formula, space group, method, least direct gap by QSGW [eV]
tetragonal RbAlSiS₄, I4̄, QSGW, 6.84